DFT results

adsorbate-free (111) surface of CoSi2 with Si/Co/Si as its top three atomic layers, N atom (bonded to 2 C and Sn, and to Si of the surface; N-C 1.48 to 1.49 Å, N-Sn 2.33 Å, N-surface Si 1.94 Å) of intact adsorbed Sn(NMe2)4, adsorbed at a surface density of 0.91 × 10¹⁴ per cm² by PBEsol ΔSCF on r2SCAN+rVV10 geometries (remark: not checked against measurements; partly dissociated, with a bond stretched by over 18%; at best metastable, as a reacted form is lower) → ΔBE(N 1s) relative to N bound to 2 C and Sn in TDMASn vapor after adding the pre-adsorption work function φ 0.98 eV
SiO2 over Si3N4, N atom (bonded to 4 Si at 1.74 to 2.02 Å; 2.4 Å from the defect's centre; 6.1 Å into the amorphous Si3N4 from the interface) at an N vacancy (charge -3; 4.6 Å into the amorphous Si3N4 from the interface) in a stack by HSE06 ΔSCF (remark: atoms' shifts narrowly missed their lab check; one small model of the interface; atoms move off their sites) → N 1s core-level shift (CLS) referenced to the same atom in the defect-free cell -0.95 eV
clean W(110) surface, N atom (in N2; bonded to N, and to 3 W of the surface; one of 2 alike) of reacted N2O (split into N2 (on W) and O (on W)), adsorbed at a surface density of 0.88 × 10¹⁴ per cm² by RPBE ΔSCF on r2SCAN+rVV10 geometries (remark: not checked against measurements; other products may be lower) → ΔBE(N 1s) relative to N-bonded N in N2O gas, after adding the adsorbate-free surface work function Φ -5.10 eV
Cl-terminated Si(100)-(2×1) (one Cl per dimer atom), N atom (in C2H6N; bonded to 2 C, and to Si of the surface; N-C 1.48 to 1.49 Å, N-surface Si 1.82 Å) of reacted Sn(NMe2)4 (split into C4H12Cl2N2Sn (with Cl2 from the slab, with no bond to the surface) and 2 × C2H6N (on Si)), adsorbed at a surface density of 0.85 × 10¹⁴ per cm² by HSE06 ΔSCF on r2SCAN+rVV10 geometries (remark: not checked against measurements; other products may be lower) → XPS chemical shift of N 1s relative to nitrogen bonded to 2 C and Sn in gaseous tetrakis(dimethylamino)tin 0.73 eV
(0001)-oriented wurtzite-phase ZnO, surface-hydroxylated to 5.6 bridging OH groups/nm², N atom (bonded to 2 H and C, and to Zn of the surface; donating 2 H bonds to O) of intact adsorbed aniline, adsorbed at a surface density of 0.92 × 10¹⁴ per cm² by HSE06 ΔSCF on r2SCAN+rVV10 geometries (remark: not checked against measurements; the slab has an unscreened polarization field; a bond of the surface opens) → N 1s core-level shift (CLS) referenced to N bonded to 2 H and C in a free aniline molecule -2.12 eV
beta-Si3N4 [P63/m], H-Mg pair (H_i–Mg_Si), charge -1, atom: N with 2 Si at 1.65 Å and 1 Mg at 1.91 Å, 1.9 Å from the defect by PBEsol ΔSCF on r2SCAN geometries (remark: such values missed their lab check) → nitrogen 1s core-electron binding energy minus its value at the same site in the defect-free lattice -2.09 eV, N 1s core-level binding energy shift relative to the average over N sites in the perfect crystal -1.99 eV
clean Mo(110) surface, N atom (in CH3N; bonded to C, and to 3 Mo of the surface) of the adsorbed product of the step NMe2* → NMe* + CH3* (earlier: NMe2 is adsorbed alone), adsorbed at a surface density of 0.89 × 10¹⁴ per cm² by RPBE ΔSCF on r2SCAN+rVV10 geometries (remark: not checked against measurements; the product may have lower forms) → core-level N 1s binding-energy shift (relative to N bonded to H and 2 C in gaseous HNMe2, after adding the adsorbate-free surface's work function) -3.00 eV
amorphous HfO2 with 6.7 OH per nm², N atom (bonded to 3 C, and to Hf of the surface) of intact adsorbed NEt3, coverage 0.84 per nm² by r2SCAN ΔSCF on r2SCAN+rVV10 geometries (remark: not checked against measurements; one small patch, and a learned potential made the glass) → core-level N 1s binding-energy shift (relative to N bonded to 3 C in gaseous NEt3) -0.27 eV, initial-state part of the N 1s shift (relative to N bonded to 3 C in gaseous NEt3) 1.07 eV, final-state (screening) part of the N 1s shift (relative to N bonded to 3 C in gaseous NEt3) -1.34 eV
Si3N4/Al0.25Ga0.75N system (polar Al0.25Ga0.75N orientations), N atom (bonded to 3 Si at 1.73 to 1.86 Å; 3.0 Å from the defect's centre; 3.9 Å into the amorphous Si3N4 from the interface at the N face (000-1) of Al0.25Ga0.75N) at an N vacancy (charge +3; 1.8 Å into the amorphous Si3N4 from the interface at the N face (000-1) of Al0.25Ga0.75N) in a stack by r2SCAN ΔSCF on HSE06 geometries (remark: atoms' shifts narrowly missed their lab check; one small model of the interface) → N 1s core-level shift (CLS) referenced to the same atom in the defect-free cell 1.36 eV
SiO2/4H-SiC(11-20) structure after nitridation, N atom (bonded to 3 Si at 1.69 to 1.85 Å; 1.7 Å from the defect's centre; 0.8 Å into the 4H-SiC from the interface) at a Si dangling bond (backed by two C and one N) (charge +1; 0.9 Å into the 4H-SiC from the interface) in a stack by r2SCAN ΔSCF on HSE06 geometries (remark: atoms' shifts narrowly missed their lab check; one small model of the interface) → N 1s core-level shift (CLS) referenced to the same atom in the defect-free cell 1.05 eV
Ru(0001), with a quarter layer of O in hcp hollows (2×2), N atom (bonded to 2 C and Si) of intact adsorbed SiMe3(NMe2), coverage 0.99 per nm² by PBEsol ΔSCF on r2SCAN+rVV10 geometries (remark: not checked against measurements) → N 1s core-level shift vs. N bound to 2 C and Si in gas-phase DMATMS after adding the work function of the adsorbate-free surface -0.11 eV
α-cristobalite SiO2(101) with 4.9 single silanols per nm², N atom (in C10H29N4Ta; bonded to 2 C and Ta) of reacted Ta(NtBu)(NMe2)3 (turned into C10H29N4Ta (with H2 from the slab, on O)), coverage 0.61 per nm² by r2SCAN ΔSCF on r2SCAN+rVV10 geometries (remark: not checked against measurements; other products may be lower) → core-level N 1s binding-energy shift (relative to N bonded to 2 C and Ta in gaseous Ta(NtBu)(NMe2)3) 0.81 eV, initial-state part of the N 1s shift (relative to N bonded to 2 C and Ta in gaseous Ta(NtBu)(NMe2)3) 1.40 eV, final-state (screening) part of the N 1s shift (relative to N bonded to 2 C and Ta in gaseous Ta(NtBu)(NMe2)3) -0.59 eV
SiO2/GaN system (polar GaN orientations), N atom (bonded to 1 Si at 1.84 Å and 3 Ga at 1.97 to 2.06 Å; 2.4 Å from the defect's centre; 0.3 Å into the GaN from the interface at the N face (000-1) of GaN) at interstitial H (charge -1; 2.0 Å into the GaN from the interface at the N face (000-1) of GaN) in a stack by r2SCAN ΔSCF on HSE06 geometries (remark: atoms' shifts narrowly missed their lab check; one small model of the interface) → N 1s core-level shift (CLS) referenced to the same atom in the defect-free cell -1.01 eV
clean RuAl(110) slab, N atom (bonded to 3 H, and to Ru of the surface) of intact adsorbed NH3, adsorbed at a surface density of 1.00 × 10¹⁴ per cm² by PBEsol ΔSCF on r2SCAN+rVV10 geometries (remark: not checked against measurements) → N 1s binding energy shift relative to N bonded to 3 H in gas-phase NH3, with the work function of the adsorbate-free surface added -0.52 eV
bare Pnma-NiSi(010) (shortest cell edge along b), N atom (in H7NSi3; bonded to 3 Si, and to Si of the surface) of reacted trisilylamine (split into H7NSi3 (on Ni and Si), H (on Si) and H (on Ni)), adsorbed at a surface density of 0.89 × 10¹⁴ per cm² by RPBE ΔSCF on r2SCAN+rVV10 geometries (remark: not checked against measurements; the thin slab distorts; the surface is metastable, as it has a lower form; other products may be lower) → N 1s binding energy shift relative to N bonded to 3 Si in gas-phase SiH3(NSi2H6), with the work function of the adsorbate-free surface added -0.89 eV
hexagonal GaN, P replacing N, charge 0, atom: N with 4 Ga at 1.93 to 1.95 Å, 3.3 Å from the defect by PBEsol ΔSCF on r2SCAN geometries (remark: such values missed their lab check) → N 1s core-level shift relative to the perfect crystal -0.06 eV
clean TiN(100) slab, N atom (bonded to 2 C and Ta; N-C 1.44 Å, N-Ta 2.06 Å) of intact adsorbed Ta(NMe2)5, adsorbed at a surface density of 0.86 × 10¹⁴ per cm² by r2SCAN ΔSCF on r2SCAN+rVV10 geometries (remark: not checked against measurements; the hole is probably overscreened in this small cell; a charge-transfer final state, so the main line may lie higher) → core-level N 1s binding-energy shift (relative to N bonded to 2 C and Ta in gaseous Ta(NMe2)5, 1.45, 1.45 and 1.98 Å from its heavy neighbours, after adding the adsorbate-free surface's work function) -2.24 eV, final-state (screening) part of the N 1s shift (relative to N bonded to 2 C and Ta in gaseous Ta(NMe2)5, 1.45, 1.45 and 1.98 Å from its heavy neighbours, after adding the adsorbate-free surface's work function) -1.70 eV
hafnon (HfSiO4), N-N pair (N_O–N_O), charge 0, atom: N with 1 N at 1.53 Å, 1 Si at 1.69 Å and 1 Hf at 2.06 Å, part of the defect by PBEsol ΔSCF on r2SCAN geometries (remark: such values missed their lab check) → ΔEB(N 1s) relative to N_O (q = -1) 2.43 eV
wurtzite AlN [P63mc], vanadium replacing Al, charge +2, atom: N with 1 V at 1.83 Å and 3 Al at 1.98 Å, 1.8 Å from the defect by PBEsol ΔSCF on r2SCAN geometries (remark: such values missed their lab check) → N 1s core-level shift relative to the perfect crystal 1.79 eV
pseudomorphic Al0.25Ga0.75N on GaN(0001), N atom (bonded to 1 Al at 1.91 Å and 3 Ga at 1.95 Å; 5.1 Å from the defect's centre; 4.2 Å into the Al0.25Ga0.75N from the interface at the N face (000-1) of GaN) at an N vacancy (charge +1; 0.9 Å into the GaN from the interface at the N face (000-1) of GaN) in a stack by PBEsol ΔSCF on HSE06 geometries (remark: atoms' shifts narrowly missed their lab check; one small model of the interface; the alloy is an ordered stand-in; includes this model's interface dipole) → ΔBE(N 1s) vs. the interior average of defect-free GaN 0.21 eV, ΔE_init(N 1s) relative to the mean binding energy inside defect-free GaN 0.11 eV, final-state contribution to the N 1s binding-energy shift relative to the mean line inside defect-free GaN 0.10 eV
amorphous HfO2 between TiN(001) electrodes with 5.2 more O per nm², N atom (bonded to 1 N at 1.38 Å and 3 Ti at 2.10 to 2.25 Å; bonded to the added N; in the electrode's outer plane) at interstitial N (1.2 Å outside the electrode's outer plane) in a stack by LAK ΔSCF on r2SCAN geometries (remark: atoms' shifts narrowly missed their lab check; one small model of the interface; the stack has a lower, rebuilt form; includes a wider rearrangement of the stack) → N 1s core-level shift (CLS) referenced to the same atom in the defect-free cell 1.36 eV
bare, unpassivated amorphous InGaZnO4, N atom (bonded to 2 C and Hf, and to Zn of the surface) of intact adsorbed HfCp(NMe2)3, adsorbed at a surface density of 0.86 × 10¹⁴ per cm² by PBEsol ΔSCF on r2SCAN+rVV10 geometries (remark: not checked against measurements; one small patch, and a learned potential made the glass) → shift in N 1s core-electron binding energy (CEBE) from N coordinated to 2 C and one Hf in an isolated HfCp(NMe2)3 molecule 1.21 eV
clean Rh(111) surface, N atom (bonded to 2 C, and to Rh of the surface) of intact adsorbed pyridine, adsorbed at a surface density of 1.01 × 10¹⁴ per cm² by RPBE ΔSCF on r2SCAN+rVV10 geometries (remark: not checked against measurements) → core-level N 1s binding-energy shift (relative to N bonded to 2 C in gaseous pyridine, after adding the adsorbate-free surface's work function) -1.74 eV
zincblende SiGe, N replacing Si, an ordered alloy, charge +1, atom: N with 4 Ge at 2.12 to 2.13 Å, part of the defect by r2SCAN ΔSCF (remark: such values missed their lab check; the reference defect: metastable, as the same atoms form a lower defect; one k-point can split like atoms by about 0.3 eV; less sure, as charge may have moved towards the hole) → ΔEB(N 1s) relative to N_Si (q = -1) 1.88 eV, N 1s XPS shift due to final-state effects (referenced to nitrogen substituting for silicon in the -1 charge state) -0.34 eV